Calculated properties

We ran rev-vdW-DF2//r2SCAN+rVV10 on the reaction Si(OCH3)2* + CH3OH(g) → Si(OCH3)3* + H* (on O) at a top Si atom (originally bonded to 4 O) on amorphous SiO$_{2}$ (1.4 free OH per nm²) (periodic surface cell, 1.45 nm² in area) (remark: not checked against measurements; a state may be metastable; another Si also takes a fifth neighbour, which the equation doesn't show; one patch of a glass that a learned potential made; the site is in a strained three-membered ring; the surface is metastable, as it has a lower form) and found that its ligand uptake energy (negative = exothermic) is -0.93 eV.
When the reaction Ga* + Hhfac(g) → Ga(hfac)* + H* (on O) at a top Ga atom (originally bonded to 3 O) on clean (010)-oriented β-Ga$_{2}$O$_{3}$ slab (periodic surface cell, 1.37 nm² in area) is calculated with HSE06-D3(BJ)//r2SCAN+rVV10 (remark: not checked against measurements; a state may be metastable; the surface is metastable, as it has a lower form), the ligand uptake energy (negative = exothermic) is -3.41 eV.
We ran HSE06-D3(BJ)//r2SCAN+rVV10 on the reaction Cu* + Br* + Hhfac(g) → Cu(hfac)* + HBr(g) at a top Cu atom (originally bonded to 3 Br) on (110) facet of CuBr (periodic surface cell, 1.78 nm² in area) (remark: not checked against measurements; a state may be metastable; the whole slab distorted, so it may not be the real surface) and found that its ligand uptake energy (negative = exothermic) is 1.36 eV.
We ran ωB97M-V//r2SCAN+rVV10 on the reaction Al* + F* + Hacnac(g) → Al(acnac)* + HF(g) (acnac = 4-iminopent-2-en-2-olate) at the added Al atom (originally bonded to 5 F) on α-AlF$_{3}$(01-12) with a single AlF$_{3}$ ad-unit (periodic surface cell, 1.92 nm² in area) (remark: not checked against measurements; a state may be metastable) and found that its ligand uptake energy (negative = exothermic) is -0.64 eV.
We ran HSE06-D3(BJ)//r2SCAN+rVV10 on the reaction Zr(N2H4)* + N2H4(g) → Zr(N2H4)2* at a top Zr atom (originally bonded to 6 F) on β-ZrF$_{4}$(100) slab (periodic surface cell, 1.54 nm² in area) (remark: not checked against measurements; a state may be metastable) and found that its ligand uptake energy (negative = exothermic) is -1.07 eV.
When the reaction YBr* + F* + HBr(g) → YBr2* + HF(g) at a top Y atom (originally bonded to 8 F) on (010) facet of YF$_{3}$ (periodic surface cell, 1.66 nm² in area) is calculated with r2SCAN+rVV10 (remark: not checked against measurements), the ligand uptake energy (negative = exothermic) is 0.06 eV.
We ran HSE06-D3(BJ)//r2SCAN+rVV10 on the reaction Pd(hfac)* + Cl* + Hhfac(g) → Pd(hfac)2* + HCl(g) at a top Pd atom (originally bonded to 4 Cl) on α-PdCl2(110) (1.55 nm² cell) (remark: not checked against measurements; a state may be metastable) and found that its ligand uptake energy (negative = exothermic) is 0.80 eV.
When the reaction Hf* + F* + HCl(g) → HfCl* + HF(g) at a top Hf atom (originally bonded to 6 F; already out on the surface, 6.3 Å from its lattice site) on HfO$_{2}$(-111) (monoclinic, fluorinated surface, 18.3 F/nm²) (after surface restructuring, in a cell of 1.31 nm²) is calculated with HSE06-D3(BJ)//r2SCAN+rVV10 (remark: not checked against measurements; the surface has many rebuilt forms, and lower ones may exist; the surface is metastable, as it has a lower form), the ligand uptake energy (negative = exothermic) is 0.13 eV.